{"formula": "ScTaN2", "sg": "P63/mmc", "case": "temperature: 1600", "xc": "PET-MAD", "CTE anisotropy Δα (max − min over a, b and c) between 300 K and 1600 K, from MD using a universal MLIP [ppm/K]": 1.1}
{"formula": "B2 C2 Mg1", "sg": "Pnnm", "xc": "DFT-HSE06", "magnetic moment [Bohr magnetons per atom]": 0.00}
{"formula": "CoZnSb2", "sg": "P-3m1", "case": "(01-12) surface, no spin", "xc": "DFT-r2SCAN", "surface energy per unit area [J m-2]": 0.79}
{"formula": "hexagonal Li₂O₂", "sg": "P6₃/mmc", "experiment": "density 2.31 g/cm³", "xc": "DFT-r2SCAN", "density ρ [g cm⁻³]": 2.39, "energy above the lowest-energy combination of other phases [meV atom⁻¹]": -34, "cohesive energy [eV per atom]": 3.74}
{"formula": "Hg2Nb2O7", "sg": "Fd-3m", "xc": "DFT-r2SCAN", "density ρ [g cm⁻³]": 8.06, "energy above the lowest-energy combination of other phases [meV atom⁻¹]": -11, "cohesive energy [eV per atom]": 5.06}
{"formula": "Hf5 Si4", "sg": "P4₁2₁2", "case": "isolated V solute atom", "xc": "DFT-r2SCAN", "enthalpy of solution of V [eV]": -0.47, "heat of solution of vanadium at its solubility limit [eV]": 0.17, "V(cell with one V solute) − V(pristine cell) [Å^3]": -8.8}
{"formula": "Ag1 Sn3 Sr3 (2 0 -1) surface", "sg": "C2/m", "xc": "DFT-r2SCAN", "surface energy per unit area [J m-2]": 0.49}
{"formula": "S4 Sc6 Si1", "sg": "Cmcm", "xc": "r2SCAN+rVV10", "bulk elastic modulus [GPa]": 100}
{"formula": "Ag16Hg8CoSn7Se8S24", "sg": "Cm", "xc": "r2SCAN+rVV10", "remark": "the magnetic order is undecided", "largest local moment [μ_B]": 2.25, "saturation magnetization [T]": 0.02, "absolute value of the spin polarization at EF [%]": 81, "energy of the lowest non-ferromagnetic order relative to the ferromagnetic state [meV per magnetic atom]": -1}
{"formula": "Ho5Rh2O12", "sg": "C2/m", "xc": "DFT-r2SCAN", "volume per atom [Å³/atom]": 12.8}
{"formula": "ZnGaON", "sg": "Pmn21", "xc": "r2SCAN+rVV10", "density ρ [g cm⁻³]": 5.96, "cohesive energy [eV per atom]": 4.28}
{"formula": "Hg2 S1 Se1 (10-10) surface", "sg": "P3m1", "xc": "r2SCAN+rVV10", "surface energy per unit area [J m-2]": 0.29}